Computed values

formula	symmetry	case	method	formation energy [eV per atom]
Tl4ZrS4	Cc	-	DFT (PBE)	-0.77
Ni4Hf4S11	P-3m1	-	DFT (r2SCAN)	-1.25
V3SBr7	P3m1	-	r2SCAN+U+rVV10	-1.01
NbF3	Pm-3m	-	DFT (PBE)	-2.66
AlThSbO6	P312	-	DFT (r2SCAN)	-2.92
TlRe3Te4Cl2	P-1	-	r2SCAN+rVV10	-0.50
Na2SrCo(PO4)2	P21/c	-	DFT (r2SCAN)	-2.50
RbLuSe2	R-3m	-	DFT (PBE)	-1.68
Ca2LaH7	R3m	-	r2SCANh	-0.65
Ca2CoO2Br2	Cmce	-	r2SCAN+U+rVV10	-2.28
BaY2H6	I4/mmm	-	DFT (r2SCAN)	-0.67
K2NiMnCl6	P21/c	-	r2SCAN+U	-1.70
Li2CaMgC4N2	Cm	spin polarisation off	DFT (r2SCAN)	-0.41
NiCrO(AsO4)	C2/c	-	DFT (r2SCAN)	-1.64
Al2V3O6	C2/m	-	r2SCAN+U	-2.62
KPb2I5	I4/mcm	-	r2SCAN+rVV10	-0.97
KMoReO6	P4mm	-	DFT (r2SCAN)	-2.01
RbSbO3	Pn-3	-	r2SCAN+rVV10	-1.81
Na2PbCl4	I4/mmm	-	r2SCAN+rVV10	-1.79
Co2Mn3O8	P63mc	-	r2SCAN+U	-1.71
Rh2TiAl	P4/mmm	-	DFT (r2SCAN)	-0.99
Ti6CuGe2	P-62m	-	DFT (r2SCAN)	-0.44
CsKCoO3	Ama2	-	r2SCAN+U	-1.38
Ca2Zr3O8	Pm	-	DFT (r2SCAN)	-3.59